According to r²SCAN, NdNiAl2 [Cmcm, No. 63] has a mean energy for a set of vacant lattice sites of 2.15 eV.
At the GGA-PBEsol level, the (001) facet of Ti5Si2Sb [I4/mcm, No. 140] shows a workfunction of 4.25 eV.
According to r²SCAN+U, Lu24Cu7CoO48 [P-1, No. 2] has an E_f of -3.12 eV per atom.
At the r²SCAN+rVV10 level, Ag16Hg7NiSn8Se8S24 [Cm, No. 8] shows a mean atomic volume of 24.7 A^3/atom.
At the r²SCAN level, TiCrC2 [R-3m, No. 166] shows a mean atomic volume of 9.4 A^3/atom.
At the GGA-PBEsol level, Ti4Ni2P3 [Amm2, No. 38] shows a mean atomic volume of 12.8 A^3/atom.
At the HSE level, V15SbP64 [C2, No. 5] shows a computed energy gap of 0.34 eV.
According to r²SCAN, Ba4Sn4O11 [Amm2, No. 38] has an E_f of -2.37 eV per atom.
According to r²SCAN, LuBi3O6 [Ia-3, No. 206] has a net magnetic moment μ of 0.00 μ_B/atom.
At the HSE level, niobium dioxide [P2_1/c, No. 14] shows a computed energy gap of 1.18 eV. Experimentally, NbO2 (I41/a) has a band gap of 0.88 eV.
According to r²SCAN, UPd5Al2 [I4/mmm, No. 139] has a G-modulus of 52 GPa and a Young's modulus (Y) of 140 GPa.
According to LDA, the (211) facet of TiPtZn2 [Fm-3m, No. 225] has a specific surface energy of 1.75 J/m2.
At the r²SCAN level, Sc4Te4Se [C2/m, No. 12] shows a mean atomic volume of 26.5 A^3/atom.
According to r²SCAN, the (100) surface of SrHfO3 [Pnma] has a specific surface energy of 1.45 J/m2.
According to r²SCAN, the (001) facet of CaScSb [I4/mmm, No. 139] (remark: on (001), next to Ca) has a r²SCAN co-adsorption energy of adjacent H2O fragments of -1.46 eV.
According to r²SCAN, Zr12Nb4C15O [R3m] (no spin) has a crystal density of 6.89 g/cc, a cohesion energy of 7.66 eV per atom and a density of states at the Fermi level of 0.243 per eV per atom.